First-principles data

trigonal Li₇Cd₂ [P-3m1] by RPBE -> energy of oxygen adsorption with the revised Perdew–Burke–Ernzerhof (RPBE) functional -2.52 eV, ΔE_ads(CO) at the RPBE level -0.82 eV
monoclinic Li₂FeGaO₄(010) slab [Pc] by RPBE -> energy of oxygen adsorption with the revised Perdew–Burke–Ernzerhof (RPBE) functional 1.32 eV
tetragonal TlPb₄Se₅(001) slab [I4/mmm] by RPBE (remark: relaxed again to a volume 9% larger than its try's) -> energy of oxygen adsorption with the revised Perdew–Burke–Ernzerhof (RPBE) functional 2.06 eV, ΔE_ads(CO) at the RPBE level -0.02 eV, RPBE adsorption energy of O relative to that of CO 2.09 eV
hexagonal Fe₃Zn₄(0001) slab [P6₃/m] by RPBE -> energy of oxygen adsorption with the revised Perdew–Burke–Ernzerhof (RPBE) functional -0.28 eV, energy of carbon adsorption with the revised Perdew–Burke–Ernzerhof (RPBE) functional 2.08 eV, RPBE adsorption energy of C relative to that of O 2.36 eV
tetragonal Tb₂Pd₅Ge₂(112) slab [P4/mmm], slab: large by RPBE -> energy of oxygen adsorption with the revised Perdew–Burke–Ernzerhof (RPBE) functional -0.19 eV, ΔE_ads(CO) at the RPBE level -1.35 eV, RPBE adsorption energy of O relative to that of CO 1.164 eV
orthorhombic Y₄C₅(110) slab [Pbam] by RPBE -> energy of oxygen adsorption with the revised Perdew–Burke–Ernzerhof (RPBE) functional -2.88 eV
Co3RuGa4 [Pmmm], (001) surface, slab: large by RPBE -> energy of oxygen adsorption with the revised Perdew–Burke–Ernzerhof (RPBE) functional 0.218 eV
rhombohedral ScNi₆Ge₄(0001) slab [R-3m] by RPBE -> energy of oxygen adsorption with the revised Perdew–Burke–Ernzerhof (RPBE) functional 0.23 eV, ΔE_ads(CO) at the RPBE level -0.78 eV, RPBE adsorption energy of O relative to that of CO 1.00 eV
Co3Ni13 [Amm2], (010) surface by RPBE -> energy of oxygen adsorption with the revised Perdew–Burke–Ernzerhof (RPBE) functional 0.112 eV
cubic Zr₄Ni₂N(111) slab [Fd-3m] by RPBE -> energy of oxygen adsorption with the revised Perdew–Burke–Ernzerhof (RPBE) functional -2.778 eV
orthorhombic Rh₆AgIn₅ [Cmmm] by RPBE -> energy of oxygen adsorption with the revised Perdew–Burke–Ernzerhof (RPBE) functional 1.12 eV, ΔE_ads(OOH) at the RPBE level 3.67 eV, RPBE adsorption energy of O relative to that of OOH -2.55 eV
hexagonal Co₃Ni(0001) slab [P6₃/mmc] by RPBE -> energy of oxygen adsorption with the revised Perdew–Burke–Ernzerhof (RPBE) functional 0.051 eV